We ran HSE on LiRa2ReO6 [#225] and found that its volume is 14.2 Å^3/atom.
We ran r2SCAN+rVV10 on C5RuSe5 [#15] (under 4 GPa) and found that its lattice constant a is 12.22 Å, its unit cell dimension b is 7.283 Å, its lattice parameter c is 11.17 Å, its density is 4.148 g/cm³, its mean nearest-neighbour (NN) spacing is 1.699 Å and its shortest Se nearest-neighbour distance is 1.672 Å.
When PbBi2S4 [#166] is calculated with DFT-LDA, the conduction-band effective mass is 0.16 mₑ.
When HfZnBi [#139] ([110]–[001] shear strain: +4.5%) is calculated with PET-OMAD-S (machine-learned potential), the strain energy Es is 4.774 meV atom⁻¹ and the shear stress component is 1.645 GPa.
We ran GGA-PBEsol on CsRbCu2F6 [#97] (under 4 GPa) and found that its volume is 13.6 Å^3/atom.
We ran r2SCAN+SOC on Ti5Ga3 [#65] and found that its computed band gap Eg is 0.00 eV.
We ran GGA-PBEsol on Cu4P6N12O [#217] and found that its electronic density of states near the Fermi level (within about 0.4 eV) is 0.519 states/eV per atom, its spin polarization around the Fermi energy is -31.82 % and its largest atomic spin magnetic moment is 0.512 Bohr magnetons.
We ran HSE on RbFeO6I [#149] (under 10 GPa) and found that its computed band gap Eg is 3.27 eV.
We ran HSE06+D3 on C6H4BrNO3 [#14] (under 2 GPa) and found that its conduction-band effective mass is 1.82 mₑ.
When MgHgCd2Te4 [#160] is calculated with MACE-MPA-0+D3(BJ) (machine-learned potential), the volume is 34.7 Å^3/atom.
We ran r²SCAN on InGa4P3Sb2 [#44] (in the InGa4As3Sb2 lattice) (remark: doubtful: the gap is so narrow that the bands may be crossed or inverted) and found that its computed band gap Eg is 0.07 eV.
We ran r²SCAN on In2Al6As7P [#156] and found that its enthalpy of formation is -0.55 eV atom⁻¹.
When C12H10Cl2ZnN2O4 [#2] is calculated with r²SCAN, the conduction-band effective mass is 2.56 mₑ.
When CuZnScO3 [P3m1] is calculated with optB88-vdW (remark: doubtful: the gap is so narrow that the bands may be inverted), the conduction-band effective mass is 0.26 mₑ.
When C5H6N2O4 [P-1] (+1% biaxial strain in the (010) plane) is calculated with HSE06+D3, the longest O–neighbour distance in the first coordination sphere is 1.261 Å.
We ran r²SCAN on AgCuNiO2 [#62] and found that its largest atomic spin magnetic moment is 0.940 Bohr magnetons.
When Cm3CdO4 [#166] is calculated with HSE (remark: doubtful), the electronic density of states near the Fermi level (within about 0.4 eV) is 0.260 states/eV per atom.
We ran r²SCAN on CoNiAl2 [#51] and found that its volume is 11.5 Å^3/atom.
When MgY3Al2 [#123] is calculated with r2SCAN+rVV10, the electronic density of states near the Fermi level (within about 0.2 eV) is 0.488 states/eV per atom.
When HfWZr2Si4 [#25] is calculated with HISS, the electronic density of states near the Fermi level (within about 0.2 eV) is 0.328 states/eV per atom.
When Mn2Sn [P-62m] (on the lattice of Mn2Ge) is calculated with PBEsol+DMFT, the largest lasting magnetic moment of any d shell in the paramagnetic regime is 2.667 Bohr magnetons and the largest equal-time local magnetic moment of any d shell is 3.019 Bohr magnetons.
We ran PET-MAD-S 1.6 (machine-learned potential) on HfZr5C3N3 [Cm] (-1.2% biaxial strain in the (001) plane) and found that its strain energy Es is 5.369 meV atom⁻¹ and its average in-plane normal stress (+ tensile, − compressive) is -5.835 GPa.
We ran rev-vdW-DF2 on PbMgSe2 [#59] and found that its power reflection coefficient at 589 nm is 43.84 %, its refractive index at a wavelength of 589 nm is 4.383, its refractive index at a wavelength of 193 nm is 1.497 and its optical constant k at λ = 193 nm is 1.629.
We ran HSE12 on SrCaS2O8 [#148] ([0001] axis strained uniaxially by +1.6%) and found that its computed band gap Eg is 8.55 eV.